First-principles data

InGaZnO4 [P2/m], interstitial H next to interstitial O, Ga and Zn ordered in rows, charge -1, atom: Ga with 6 O at 1.92 to 2.11 Å, 1.9 Å from the defect; HSE06 ΔSCF on r²SCAN geometries (remark: such values missed their lab check, which had only other elements); Ga 2p BE shift vs. pristine crystal -0.69 eV
otherwise H-covered Si(110), reaction SiH3CH3(g) → SiH2CH3* + H* (dissociative adsorption) at two top atoms that surface each other across a trough (bare Si and bare Si), 1.25 nm² cell; r²SCAN+rVV10 (remark: this method missed its lab check on barriers); activation barrier from the adsorbed state 0.05 eV; E_TS relative to separated reactants -0.20 eV; reverse barrier 2.21 eV; maximum uphill energy along the reaction pathway, from any state to any later one 0.05 eV
clean (110) surface of RuAl, surface Al atom (bonded to 6 Ru and 3 Al, and to S of the adsorbate; 0.2 Å below the adsorbate-free surface's top heavy atom) beside intact adsorbed thiophene, surface coverage 1.00 nm⁻²; r²SCAN+rVV10 (remark: at best metastable, as a reacted form is lower); shortest Al-Ru bond distance 2.39 Å; d_max(Al–Ru) 2.64 Å; d_min(Al–Al) 2.75 Å; largest bonded Al–Al distance 2.97 Å; length of the Al-S bond to the adsorbed species 2.45 Å
RhCl(CO)2* → RhCl(CO)* + CO* on Rh(111) precovered with 3.0 Cl atoms/nm², surface cell area 1.01 nm²; optB88-vdW//rev-vdW-DF2 (remark: the same calculation in rev-vdW-DF2 missed its lab check on clean surfaces' barriers); intrinsic activation energy of the surface step, from the adsorbed reactant 0.12 eV; transition-state energy relative to the separately adsorbed products 0.60 eV; apparent activation energy relative to the gas-phase reactant -3.32 eV; TS energy shift, covered minus clean surface, gas-referenced -0.06 eV
INT2 on the aqueous-phase pathway for Si–N bond breaking by HF in the Si(NH2)2F-NHSiH3 cluster model of silicon nitride, 3 further explicit waters, etchant at 1 mol/L, associative path; at this point: adduct; B3LYP-D4/C-PCM; interatomic distance r(Si-N) for the bond to the departing group 1.775 Å; Si–O bond distance (new bond) 2.008 Å; entering group–reaction centre–leaving group bond angle 173 deg
unsupported ultrathin film of rutile-phase TiO2 (P42/mnm) consisting of 5 cation planes parallel to (100), zero adsorbate coverage; one-shot HSE06 on r²SCAN+rVV10 orbitals and geometries (remark: not checked against measurements; the k-mesh can miss a band edge); ionisation energy I (mean of top and bottom faces) 8.63 eV
am-SiO2 with a surface OH concentration of 4.1 per nm², C atom (in C3H9HfNO; bonded to 3 H and C) of the adsorbed product of the step (O)2Hf(NEtMe)2* + H2O → (O)2Hf(NEtMe)(OH)* + HNEtMe (earlier: Hf(NEtMe)4 binds at O-H and loses NEtMe as HNEtMe, then the grafted group loses NEtMe as HNEtMe to another O-H), surface coverage 0.69 nm⁻²; r²SCAN ΔSCF on r²SCAN+rVV10 geometries (remark: not checked against measurements; one small patch, and a learned potential made the glass; the surface is metastable, as it has a lower form; the product may have lower forms); C 1s core-level shift vs. C bound to 3 H and another C in gas-phase TEMAH -0.13 eV; initial-state part of the C 1s shift (relative to C bonded to 3 H and C in gaseous Hf(NEtMe)4) 0.38 eV; final-state (screening) part of the C 1s shift (relative to C bonded to 3 H and C in gaseous Hf(NEtMe)4) -0.51 eV
amorphous Al2O3 with 7.2 OH per nm², MoCl5 adsorbed on a full inhibitor layer of hexafluoroacetylacetone (enol) (bound by Hhfac + OH* → C5HO2F6* + H2O; 2.7 per nm²), less one molecule per cell,, 1.11 nm² cell; rev-vdW-DF2//r²SCAN+rVV10 (remark: not checked against measurements; one patch of a glass that a learned potential made; the slab has a lower form); molecular E_ads, negative for exothermic adsorption -0.57 eV
HfRhSi [Pnma, #62], r2SCAN-optimized geometry with lattice parameters b < a < c; LAK; G/A (ballistic) across (111) 0.454 ×10¹⁵ S/m²
fourth transition state in the aqueous cleavage of the Si-N bond of Si(NH2)F2-N(SiH3)2 (a cluster model of silicon nitride) by H3PO4, 3 further explicit waters, etchant at 1 mol/L, associative path; at this point: H transfer; B3LYP-D4/C-PCM; interatomic distance r(Si-N) for the bond to the departing group 1.889 Å; imaginary frequency magnitude 794 cm^-1
a free-standing (001) film of 6 cation layers cut from polar orthorhombic (Pca21) HfO2, polar axis c, with 2 × (O replaced by NH) on each face per 26 Å² cell, faces named by its polarization as cut; r²SCAN on r²SCAN+rVV10 geometries (remark: not checked against measurements); energy of the parent bulk crystal relative to the bulk monoclinic (P21/c) phase 61.7 meV per cation
Al single atom on freestanding 1H-MoS2 (monolayer) with a 21.8° tilt grain boundary of 5-7 dislocation cores and S-S bonds, adsorption configuration, supercell of 120 atoms excluding the adatom; r²SCAN+rVV10 (remark: the cell has a second, opposite boundary; the spin state depends on the k-mesh); HOMO level, with the atom-side vacuum level as zero -5.40 eV; LUMO energy relative to the vacuum level on the atom's side -5.34 eV
Pca2₁ HfO2 with 6.25% Ce on the cation sites, (001) thin film under +2% biaxial strain, one quasirandom Hf30Ce2O64 supercell; r²SCAN (remark: not checked against measurements); lattice parameter a 5.374 Å; unit-cell edge b 5.159 Å; c-axis length 5.033 Å
the (431) twin boundary in C11b MoSi2; PBEsol + Landauer transport (remark: the same calculation in r2SCAN missed its lab check on pure metals' clean boundaries; sensitive to the cell, as the crystal has few channels); area-specific resistance 14.3 fΩ m²; average probability of electron reflection 63.8 %; Landauer conductance divided by cross-sectional area 0.04470 ×10¹⁵ S/m²
Zn/Ta co-substituted anatase TiO2 with 2 Zn and 4 Ta on the Ti sublattice per 12 f.u., energetically most favorable arrangement found, stress-free (P-1), referred to the ideal anatase cell with a ≤ b; LDA (remark: the same calculation in PBEsol on the r2SCAN+rVV10 structure missed its lab check); optical dielectric constant along the a axis 5.93; high-frequency dielectric constant along b 5.94; optical dielectric constant along the c axis 5.41
LaF3(0001), reaction La(TMEDA)* + 3 F* → La vacancy + LaF3(TMEDA)(g) (TMEDA = tetramethylethylenediamine) at a top La atom (originally bonded to 9 F), 1.33 nm² surface cell; rev-vdW-DF2//r²SCAN+rVV10 (remark: not checked against measurements); etch product desorption energy 4.80 eV